Task: estimate the r²SCAN+rVV10 result for the ligand transfer F* + SnCl4 → Cl* + SnFCl3, which hands Cl to a top Ga atom (originally bonded to 3 F and 2 O) on fluorine-passivated β-Ga2O3(010) with 11.6 fluorine atoms per nm² (cell area 1.37 nm²) (remark: the surface is metastable, as it has a lower form).
Answer: length of the new Cl-Ga bond in the product 2.35 Å